Simulation summary

[HISS] added O atom at a regular Ge-Ge bond near the GeO₂/Ge(001) interface, at a depth of 1.1 Å in the Ge from interface 1 (remark: one site in one model; not checked against measurements): defect passivation energy with chemical potentials set by O₂ molecules (Fermi energy at Ge midgap, negative if exothermic) = -2.56 eV, passivation energy ΔE_pass with H₂O as precursor and H₂ as by-product (negative = exothermic), EF at midgap of Ge = 0.20 eV
[r2SCAN meta-GGA] a Ge dangling bond (backed by two Si and one Ge) with added O near the interface of SiO2 on relaxed Si0.5Ge0.5(001), 0.9 Å into the Si0.5Ge0.5 from interface 1 (remark: one site in one model; the site was built around H, so may be tight; a lower structure may be missing; the passivant also bonds to other atoms; its rebonding leaves an atom further out short of a bond; not checked against measurements): passivation energy ΔE_pass w.r.t. molecular O₂ at EF − E_VBM = Eg/2 in Si₀.₅Ge₀.₅ (< 0 if exothermic) = -3.32 eV, passivation reaction energy (negative if exothermic) from H2O, releasing H2 (Fermi level at mid-gap of Si0.5Ge0.5) = -0.84 eV
[r2SCAN meta-GGA] Ga dangling bond (backed by two As and one O) with added O near the interface of Al2O3 on cation-terminated In0.5Ga0.5As(001), depth 0.4 Å in In₀.₅Ga₀.₅As from interface 1, upper cation-terminated In₀.₅Ga₀.₅As(001)/Al₂O₃ interface (remark: one site in one model; the site was built around H, so may be tight; a lower structure may be missing; the passivant also bonds to other atoms; not checked against measurements): passivation energy ΔE_pass w.r.t. molecular O₂ at EF − E_VBM = Eg/2 in In₀.₅Ga₀.₅As (< 0 if exothermic) = -1.98 eV, passivation reaction energy (negative if exothermic) from H2O, releasing H2 (Fermi level at mid-gap of In0.5Ga0.5As) = 0.51 eV
[HSE06 hybrid DFT] a Si dangling bond (backed by three O) with added O near the interface of SiO2 on Si0.75Ge0.25(001) strained to Si, 3.6 Å into the amorphous SiO2 from interface 2 (remark: one site in one model; the site was built around H, so may be tight; a lower structure may be missing; the passivant also bonds to other atoms; not checked against measurements): passivation energy ΔE_pass w.r.t. molecular O₂ at EF − E_VBM = Eg/2 in Si₀.₇₅Ge₀.₂₅ (< 0 if exothermic) = -3.23 eV, passivation reaction energy (negative if exothermic) from H2O, releasing H2 (Fermi level at mid-gap of Si0.75Ge0.25) = -0.62 eV